Calculated properties

| Compound | System | Method | Mean bond distance of the stretching bonds [Å] | Longitudinal Cartesian force constant between the bonded atoms [eV/Å²] | d_HB(H···Cl) [Å] |
|---|---|---|---|---|---|
| hydroxylated α-cristobalite SiO2(101) (single silanols, 4.9 OH/nm²) | band of the O-H stretch of hydrogen-bonded OH bonded to Si (one mode per cell) at the reacting site before the step O-HfCl3* + MeOH → O-HfCl2(OMe)* + HCl (earlier: HfCl4 binds at O-H and loses Cl as HCl), 1.6 nm² cell | r²SCAN+rVV10 | 0.969 | 45.3 | 2.26 |